Calculated properties

Q: What does HSE06 on r2SCAN geometries give for an O atom (bonded to 4 In at 2.07 to 2.41 Å) in amorphous InGaZnO4 (cooled at 270 K/ps) (defect-free, quenched sample 7) (remark: such values missed their lab check; a learned potential made the glass)?
A: The quadrupole coupling C_Q of ¹⁷O is -3.29 MHz.

Task: estimate the LAK on r2SCAN geometries result for an O atom (bonded to 2 Ga and 1 Zn; 3.09 Å from the defect) at an O vacancy (charge 0; the missing O was bonded to 1 Ga and 2 Zn; nearest metals Zn at 1.4 Å, Ga at 1.5 Å, Zn at 2.2 Å, Ga at 3.2 Å and Ga at 3.5 Å) in amorphous Ga-Zn oxide (Ga:Zn = 1:2) (remark: such values missed their lab check; a learned potential made the glass).
Answer: quadrupole coupling C_Q of ¹⁷O 3.71 MHz

Q: What does LAK on r2SCAN geometries give for an O atom (bonded to 1 In and 2 Ga; 2.78 Å from the defect) at an O vacancy (charge +2; the missing O was bonded to 2 Ga and 1 Zn; nearest metals Zn at 2.2 Å, Ga at 2.3 Å, Ga at 2.3 Å, Ga at 3.0 Å and Ga at 3.2 Å) in amorphous InGaZnO_x (In/Ga/Zn molar ratio 1/2/1) (remark: such values missed their lab check; a learned potential made the glass)?
A: The quadrupole coupling C_Q of ¹⁷O is 3.40 MHz.

Q: What does r2SCAN meta-GGA give for an O atom (bonded to 3 In; 3.66 Å from the defect) at an O vacancy holding one H (charge +1; as H on metal; the missing O was bonded to 4 In and 1 Zn; nearest metals Zn at 1.9 Å, In at 2.4 Å, In at 2.6 Å, In at 2.8 Å and In at 2.8 Å) in amorphous In-Zn oxide (In:Zn = 5:1) (remark: such values missed their lab check; a learned potential made the glass)?
A: The quadrupole coupling C_Q of ¹⁷O is 5.66 MHz and the field-gradient asymmetry η is 0.55.

Q: What does LAK on r2SCAN geometries give for an O atom (bonded to 4 Zn; 3.00 Å from the defect) (the lower in coupling of 2 such) at interstitial H (charge -1; as a hydroxyl; nearest metals Zn at 2.3 Å, Zn at 2.3 Å, In at 2.5 Å, Zn at 2.6 Å and Zn at 2.6 Å) in amorphous In-Zn oxide (In:Zn = 1:5) (remark: such values missed their lab check; a learned potential made the glass; it may ionize in a larger cell; metals trap two of the electrons, and in HSE06 such forms are almost never as stable as charge +1; includes a lasting rearrangement of the glass)?
A: The quadrupole coupling C_Q of ¹⁷O is 0.74 MHz.

Task: estimate the r2SCAN meta-GGA result for an O atom (bonded to 3 In and 1 Zn at 1.99 to 2.23 Å) in amorphous InGaZnO_x (In/Ga/Zn molar ratio 1/1/4) (pristine, quenched model 1) (remark: such values missed their lab check; a learned potential made the glass).
Answer: quadrupole coupling C_Q of ¹⁷O -2.07 MHz and field-gradient asymmetry η 0.67

Q: What does LAK on r2SCAN geometries give for an O atom (bonded to 2 Ga and 1 Zn; 2.83 Å from the defect) at an O vacancy holding one H (charge +1; as H on metal; the missing O was bonded to 2 Ga and 1 Zn; nearest metals Ga at 1.9 Å, Ga at 2.0 Å, Ga at 3.2 Å, Ga at 3.3 Å and Zn at 3.5 Å) in amorphous Ga-Zn oxide (Ga:Zn = 5:1) (remark: such values missed their lab check; a learned potential made the glass)?
A: The quadrupole coupling C_Q of ¹⁷O is 5.73 MHz.

Q: What does LAK on r2SCAN geometries give for an O atom (bonded to 2 In and 2 Zn; 2.95 Å from the defect) at an O vacancy (charge 0; the missing O was bonded to 2 Ga and 1 Zn; nearest metals Ga at 1.4 Å, Ga at 1.7 Å, Zn at 2.0 Å, Zn at 3.0 Å and In at 3.2 Å) in amorphous InGaZnO_x (In/Ga/Zn molar ratio 2/1/2) (remark: such values missed their lab check; a learned potential made the glass)?
A: The quadrupole coupling C_Q of ¹⁷O is -3.29 MHz.

Task: estimate the r2SCAN meta-GGA result for an O atom (bonded to 3 In and 1 Zn; 3.23 Å from the defect) at interstitial H (charge -1; as H on metal; nearest metals In at 1.8 Å, Zn at 1.8 Å, Ga at 2.8 Å, In at 2.9 Å and Zn at 3.0 Å) in amorphous In-Ga-Zn oxide (In:Ga:Zn = 4:2:3) (remark: such values missed their lab check; a learned potential made the glass; usually not the lowest form at this charge).
Answer: quadrupole coupling C_Q of ¹⁷O 1.68 MHz and field-gradient asymmetry η 0.45

Task: estimate the HSE06 on r2SCAN geometries result for an O atom (bonded to 3 Ga; 3.35 Å from the defect) at an O vacancy holding two H (charge +2; as one H on metal and a hydroxyl; the missing O was bonded to 3 Ga; nearest metals Ga at 1.8 Å, Ga at 1.9 Å, Ga at 2.4 Å, Ga at 3.1 Å and Ga at 3.5 Å) in amorphous Ga2O3 (a-Ga2O3) (remark: such values missed their lab check; a learned potential made the glass).
Answer: quadrupole coupling C_Q of ¹⁷O 6.29 MHz

Task: estimate the LAK on r2SCAN geometries result for an O atom (bonded to 1 In and 2 Ga at 1.80 to 2.25 Å) in amorphous InGaZnO_x (In/Ga/Zn molar ratio 2/2/1) (pristine, quenched model 3) (remark: such values missed their lab check; a learned potential made the glass).
Answer: quadrupole coupling C_Q of ¹⁷O 4.04 MHz

Q: What does HSE06 on r2SCAN geometries give for an O atom (bonded to 2 In and 1 Ga at 1.80 to 2.14 Å) in amorphous InGaZnO_x (In/Ga/Zn molar ratio 4/1/1) (pristine, quenched model 4) (remark: such values missed their lab check; a learned potential made the glass)?
A: The quadrupole coupling C_Q of ¹⁷O is 5.11 MHz.